CH3 adsorbed on amorphous SiO2 with 4.1 OH per nm², coverage 0.69 per nm², intact by rev-vdW-DF2//r2SCAN+rVV10 (remark: the same calculation in r2SCAN+rVV10 missed its lab check; one small patch, and a learned potential made the glass; the surface is metastable, as it has a lower form) -> adsorption energy (negative if bound) -0.13 eV
SO2 adsorbed on the clean m-HfO2(-111) surface, coverage 0.76 per nm², intact by rev-vdW-DF2//r2SCAN+rVV10 (remark: not checked against measurements) -> adsorption energy (negative if bound) -2.00 eV